[HSE06 hybrid DFT] 4H-SiC in P63mc, Ga on Si's site next to Ti on Si's site, 4H polytype, charge 0, spin 1/2, on the hexagonal site of Si and the quasi-cubic site of Si, about Cs symmetry, nucleus: C with 4 Si at 1.89 to 1.90 Å, 3.0 Å from the atom with the most spin, mean of 2 alike (remark: probably depends on the cell's size): smallest-magnitude principal value of the ¹³C hyperfine tensor = -1.67 MHz, intermediate-magnitude principal value of the ¹³C hyperfine tensor = -1.78 MHz, principal ¹³C hyperfine coupling constant of largest magnitude = 26.6 MHz, core contribution to A_iso(¹³C) = -10.9 MHz
[HSE06 hybrid DFT] C in Fd-3m, Mg on C's site next to a vacancy of C, charge -1, spin 3/2, about C2h symmetry, nucleus: C with 3 C at 1.49 to 1.51 Å and 1 Mg at 2.09 Å, with the most spin, mean of 4 alike (remark: the ground state is unsure): smallest-magnitude principal value of the ¹³C hyperfine tensor = 31.9 MHz, intermediate-magnitude principal value of the ¹³C hyperfine tensor = 32.1 MHz, principal ¹³C hyperfine coupling constant of largest magnitude = 80.0 MHz, core contribution to A_iso(¹³C) = -18.2 MHz